First-principles data

DFT-PBEsol predicts that a neutral V_Zr center (4-fold site) in Zr4GaC2 (Cmcm) (42-atom cell) has a near-Fermi-level density of states (DOS, window half-width ≈ 0.4 eV) of 0.527 states/eV per atom.
DFT (r2SCAN) gives a (1 0 0)-oriented In5P4Sb surface (Imm2) (8.5 Å film) an E_surf of 0.61 J m⁻².
MACE-MPA-0 (machine-learned potential) gives a neutral O_i center in LaCuO3 (Imma) (40-atom cell, from the pure elements) a formation energy E_f of 3.04 eV.
hybrid DFT (HSE06) predicts that a neutral Vac_N center (next to 3 Cr and 3 V) in CrV2WN4 (P-6m2) (32-atom cell) has a near-Fermi-level density of states (DOS, window half-width ≈ 0.4 eV) of 0.262 states/eV per atom.
DFT (r2SCAN) predicts that AuRhGeSe4 (Imma) has a formation energy from the elements of -0.33 eV per atom.
TM gives a Ta_Cu center in orthorhombic CZSiS (12.5% Ta) (remark: doubtful: the moment doesn't fit the electron count, so bands are partly filled on this k-mesh) a net μ_spin per cell of 1.778 μ_B and a maximum local spin moment of 0.797 μ_B.
DFT (r2SCAN) gives the (100) surface of MgGaAs (C2) (11.1 Å film) an ionisation energy of 4.40 eV.
DFT-PBEsol gives BaAuZn2Si (I4mm) a stiffness matrix element C33 of 104.0 GPa, a stiffness matrix element C44 of 43.69 GPa, a Poisson's ratio (Hill) of 0.295, a polycrystalline longitudinal elastic wave velocity vl of 3.891 km/s, a transverse sound velocity vt of the polycrystalline aggregate of 2.100 km/s and a Debye temperature from elastic constants of 254.1 K.
PET-MAD-S 1.6 (machine-learned potential) predicts that a neutral V_Zn center in Mg5Zn (R32) (48-atom cell, Zn-rich) has a formation energy E_f of 0.89 eV.
DFT (r2SCAN) gives a Fe_Cu center in stannite CZGeSe (I-42m) (1 in 8) an energy of substitution of 0.53 eV.
SOGGA predicts that a Ni_Ge center in stannite Cu2ZnGeTe4 (1 in 4) has a calculated gap between the highest occupied and lowest unoccupied levels of 0.000 eV.
DFT (r2SCAN) gives a (11-20) surface slab of magnesium carbodiimide (about 8 Å thick, with Ba for the outermost Mg) an electron affinity χ of 0.51 eV.
HSE03 gives a (0 0 1)-oriented Ni2Al5 surface (C2/c) (13.2 Å film) a calculated band gap Eg of 0.00 eV.
PBEsol+DMFT gives Fe4NiPt5Cu2 (I4/mmm) a calculated band gap Eg of 0.00 eV.
DFT (LDA) gives a (1 0 0)-oriented VPd surface (P4/nmm) (18.3 Å film) (remark: doubtful: it includes the strain energy of another functional's geometry) an E_surf of 2.50 J m⁻².
DFT (r2SCAN) predicts that AgAuSn2Sb2 (Pca2_1) (remark: doubtful: it includes the strain energy of another functional's geometry) has a formation energy from the elements of 0.02 eV per atom.